Calculated properties

ordered NaHgGe₀.₅Sn₀.₅ (P-6m2) / HSE06 hybrid DFT / N(E) within ~0.2 eV of E_F: 0.245 states/eV per atom
Ni₃S (C2/m), under 15 GPa pressure / r2SCAN meta-GGA / maximum distance from Ni to its first-shell neighbors: 2.543 Å / relative change in volume ΔV/V_0: -7.451 %
In4NAs3 (Pmm2), +1.5% biaxial strain in the (001) plane, other dimensions held / r2SCAN meta-GGA / computed E_g: 0.00 eV
W₃Si₂ (P4/mbm), biaxial ε_∥ = +1%, (001) plane / DFT (PBEsol) / N(E) within ~0.2 eV of E_F: 0.515 states/eV per atom / elastic strain energy: 2.652 meV/atom / mean biaxial stress (tension positive): 2.825 GPa
BiYSr₂O₂Te₃ (Cm), +2.4% biaxial strain in (001), no Poisson relaxation / r2SCAN meta-GGA (remark: doubtful) / hole conductivity effective mass (directional harmonic mean): 0.643 m0
In₂AuNi₂Cu (Cmmm), +3% [001] uniaxial strain, lateral dimensions fixed / r2SCAN meta-GGA / nearest-neighbor distance averaged over all atoms: 2.605 Å / shortest center-to-vertex distance in the Au coordination polyhedron: 2.565 Å / maximum distance from Au to its first-shell neighbors: 3.584 Å
Co₃MoSi₄ (R3) / GFN1-xTB (tight binding) / second-order elastic constant C44: 22.95 GPa / Poisson's ratio from the Hill-averaged bulk and shear moduli: 0.425 / longitudinal sound velocity v_l (polycrystalline): 5.287 km s⁻¹ / polycrystalline shear wave velocity: 1.905 km s⁻¹ / Debye temperature from elastic constants: 273.7 K
Ga₅InP₂Sb₄ (P3m1), biaxial ε_∥ = +1.5%, (0001) plane / r²SCAN50 (remark: doubtful) / computed E_g: 0.73 eV
C₁₄H₂₆NiO₆ (P-1) / r2SCAN meta-GGA (remark: doubtful: it includes the strain energy of another functional's geometry) / formation energy per atom: -0.41 eV atom⁻¹
CuCaCl₄ (I4/mcm) / AM05 (remark: doubtful: the smearing may have much effect on the result) / max. atomic spin moment m_s: 0.001 Bohr magnetons
PNO₂F₆ (C2/m), biaxial ε_∥ = -1%, (001) plane / MACE-MPA-0+D3(BJ) (machine-learned potential) / volume per atom: 12.8 Å3/atom
Sr2CaMgCu4As4 (C2/m) / DFT (PBEsol) / lowest zone-center optical phonon frequency (negative if imaginary): 66.88 cm⁻¹